{"compound": "a-SiO2 with 4.1 OH/nm²", "system": "etch step (*O)2SiF2 + HF(g) + H2O(g) → (*O)SiF3 + *OH + H2O(g) (HF breaking the Si-O back bond, with H2O as the proton's relay; once the site has reacted with 1 HF), at a site where one Si atom starts bonded to F at 1.57, F at 1.57, O at 1.61, O at 1.61 Å, 1.45 nm² cell", "method": "HSE06-D3(BJ)//r²SCAN+rVV10", "remark": "r2SCAN+rVV10 missed its lab check on barriers; one patch of a glass that a learned potential made; one site of one small amorphous model; the surface is metastable, as it has a lower form", "activation energy E_a, referenced to the adsorbed state [eV]": 0.89, "TS energy relative to separated reactants [eV]": -0.41, "energy barrier of the back reaction from the adsorbed products [eV]": 0.88}
{"compound": "chlorine-passivated silicon (001) surface with 2×1 periodicity", "system": "reaction H2(g) + Cl* → H* + HCl(g) (exchange with a surface group; the two bonds swap partners) at a surface Si atom, 2.36 nm² cell", "method": "rev-vdW-DF2//r²SCAN+rVV10", "remark": "not checked against measurements", "E_a (relative to the adsorbed state) [eV]": 1.94, "transition state energy with respect to the isolated reactants [eV]": 1.90, "reverse barrier height with respect to the products in their adsorbed state [eV]": 1.26}